{"compound": "TlAs2O6", "space_group": "P-31m", "method": "r2SCAN", "conduction-band effective mass [m_e]": 0.30}
{"compound": "C6H4Br2S", "space_group": "P21/c", "method": "r2SCAN+rVV10", "conduction-band effective mass [m_e]": 6.60}
{"compound": "C34H28O16", "space_group": "P-1", "method": "r2SCAN+rVV10", "conduction-band effective mass [m_e]": 2.60}
{"compound": "K2AgVS4", "space_group": "Fddd", "method": "r2SCAN+rVV10", "conduction-band effective mass [m_e]": 4.90}
{"compound": "Cs2TiBr4F2", "space_group": "C2/m", "method": "r2SCAN+rVV10", "conduction-band effective mass [m_e]": 5.00}
{"compound": "cerium silver germanide CeAgGe", "space_group": "P63mc", "method": "r2SCAN", "conduction-band effective mass [m_e]": 0.85}
{"compound": "KHgP3O9", "space_group": "P212121", "method": "r2SCAN", "conduction-band effective mass [m_e]": 0.89}
{"compound": "magnesium ruthenium oxide MgRu2O6", "space_group": "P42/mnm", "method": "r2SCAN", "conduction-band effective mass [m_e]": 0.99}
{"compound": "Ba4BiAsBr2", "space_group": "P2/m", "method": "r2SCAN+rVV10", "conduction-band effective mass [m_e]": 0.45}
{"compound": "hafnium dioxide (HfO2)", "space_group": "Pmn21", "method": "r2SCAN", "conduction-band effective mass [m_e]": 1.20}
{"compound": "C16H12N4S2", "space_group": "P-1", "method": "r2SCAN+rVV10", "conduction-band effective mass [m_e]": 2.30}
{"compound": "B-type AlP3O9", "space_group": "P21/c", "method": "r2SCAN", "conduction-band effective mass [m_e]": 0.58}
{"compound": "CaPb(BO3)2", "space_group": "R-3", "method": "r2SCAN", "conduction-band effective mass [m_e]": 1.00}
{"compound": "CuMnO3", "space_group": "P-1", "method": "r2SCAN+U", "conduction-band effective mass [m_e]": 1.10}
{"compound": "samarium dysprosium sulfide SmDy3S6", "space_group": "P21/m", "method": "r2SCAN", "conduction-band effective mass [m_e]": 0.74}
{"compound": "aluminum chromium oxide AlCrO3", "space_group": "R-3", "method": "r2SCAN+U", "conduction-band effective mass [m_e]": 6.00}
{"compound": "barium dysprosium cobalt oxide BaDy2CoO5", "space_group": "Pnma", "method": "r2SCAN+U", "conduction-band effective mass [m_e]": 5.10}
{"compound": "manganese scandium zirconium sulfide MnSc2ZrS6", "space_group": "R3", "method": "r2SCAN", "conduction-band effective mass [m_e]": 2.00}
{"compound": "CrGeRuO6", "space_group": "P42nm", "method": "r2SCAN+U", "conduction-band effective mass [m_e]": 3.20}
{"compound": "cesium silver yttrium bromide CsAgYBr6", "space_group": "C2", "method": "r2SCAN+rVV10", "conduction-band effective mass [m_e]": 15.00}
{"compound": "ordered Cd0.5Zn0.5Te", "space_group": "P-4m2", "method": "r2SCAN+rVV10", "conduction-band effective mass [m_e]": 0.11}
{"compound": "Pb4O2SCl2", "space_group": "C2/m", "method": "r2SCAN+rVV10", "conduction-band effective mass [m_e]": 0.29}
{"compound": "nickel vanadium oxide Ni2V4O9", "space_group": "Cc", "method": "r2SCAN+U", "conduction-band effective mass [m_e]": 8.30}
{"compound": "anhydrous thallium alum (TlAl(SO4)2)", "space_group": "P-3m1", "method": "r2SCAN", "conduction-band effective mass [m_e]": 0.80}